Within HSE06 + SOC, holes in BaTaSbO6 [P-31c] is found to have a thermoelectric power at 900 K and a carrier density of 1e+18 cm⁻³ of 838 μV/K, a thermoelectric power at 900 K and a carrier density of 1e+19 cm⁻³ of 640 μV/K, a thermoelectric power at 900 K and a carrier density of 1e+20 cm⁻³ of 442 μV/K and a thermoelectric power at 900 K and a carrier density of 1e+21 cm⁻³ of 249 μV/K.
Electrons in YRh3Si2 [P6/mmm] was studied in r2SCAN + SOC (remark: The undoped crystal's own electrons and holes change the coefficient by 10 μV/K or more up to 10²¹ per cm³ at 300 K, up to 10²¹ at 600 K and up to 10²¹ at 900 K, and the second set's often at heavier doping and lower temperature too. Those values hang on the overlap, and on giving electrons and holes the same relaxation time. HSE06 gives these bands no gap), where its thermoelectric power at 600 K and a carrier density of 1e+18 cm⁻³ equals -6 μV/K, its thermoelectric power at 600 K and a carrier density of 1e+19 cm⁻³ equals -6 μV/K, its thermoelectric power at 600 K and a carrier density of 1e+20 cm⁻³ equals -6 μV/K and its thermoelectric power at 600 K and a carrier density of 1e+21 cm⁻³ equals -8 μV/K.
Within r2SCAN+rVV10 and r2SCAN, ZnC6H2O4N2·2H2O [P-1] is found to have an electron Fröhlich parameter αe of 3.23, a polaron binding energy for electrons of 184 meV, an electron polaron effective mass of 3.6 m_0, a Frohlich coupling strength for holes of 3.71, a polaron binding energy Ep (holes) of 216 meV and an effective mass of the hole polaron of 6.2 m_0.
Al2CO (aluminum monoxycarbide) [Pna2_1] (at 600 K) was studied in DFT (r2SCAN), where its median free path ℓ of the phonons that carry heat equals 16 nm, its median group velocity vg of the heat carriers equals 4.8 km s⁻¹ and its median τ of heat-carrying phonons equals 3.1 ps.